Computed values

Compound	Symmetry	Case	Functional	Longest As bond length in the first coordination shell [Å]	out-of-plane strain normal to (100) [%]
In2GaPAs2	Imm2	+0.5% biaxial strain in the (100) plane	DFT-PBE	2.655	-0.292